DFT results

crystal & symmetry & system & functional & remark & result \\
\hline
HfTi$_2$Al$_5$ & I4/mmm, tetragonal & - & r2SCAN & - & density 5.17 g/cm³; energy above competing phases 15 meV/atom; cohesive energy 4.68 eV/atom; states at Fermi level 0.53 per eV per atom \\
Cd$_2$SnSiP$_4$ & I-4, tetragonal & arsenic on the tin site & the study of a defect in HSE06 (with r2SCAN's lattice and size correction) & - & defect's donor level by HSE06, below the conduction-band bottom 0.66 eV; defect's acceptor level by HSE06, above the valence-band top 1.62 eV; defect's deepest level by HSE06, from the nearer band edge 0.66 eV \\
Ti$_5$In$_3$ & P4/mmm, tetragonal & - & r2SCAN & the magnetic order is undecided & largest atomic moment 1.10 μB; magnetisation 0.00 T; size of the spin polarisation at Fermi level 0.00 % \\
Gd3InO & Pm-3m & (100) surface & RPBE & on the GdIn side of (100), next to Gd & energy of N2's fragments side by side in RPBE -2.26 eV \\
Rb$_2$MgWO$_2$(AsO$_4$)$_2$ & P1, triclinic & - & r2SCAN & - & density 4.57 g/cm³; energy above competing phases -10 meV/atom; cohesive energy 4.89 eV/atom \\
Rh$_4$GaGe$_3$ & R3, rhombohedral & (11-23) facet & r2SCAN & - & surface energy 1.40 J/m2 \\
Zr$_2$Ti$_3$Ge$_4$ & P2$_1$/c, monoclinic & - & r2SCAN & - & bulk modulus 141 GPa \\
Sc$_3$Ge$_4$ & Cmcm, orthorhombic & - & r2SCAN & - & volume 19.0 Å³/atom \\
Li2Y2Zn15 & R-3m & - & r2SCAN & - & volume 15.5 Å³/atom \\
Lu$_2$WO$_6$ & P2/c, monoclinic & - & r2SCAN+rVV10 & - & shear modulus 88 GPa; Young's modulus 227 GPa \\
inverse trirutile Mn$_2$TeO$_6$ & P4$_2$/mnm, tetragonal & (1 1 0) facet & r2SCAN+U & - & adsorption energy of OH -0.14 eV \\
Ca$_2$CdP$_2$ & Cmc2$_1$, orthorhombic & - & r2SCAN & - & net moment 0.00 μB/atom \\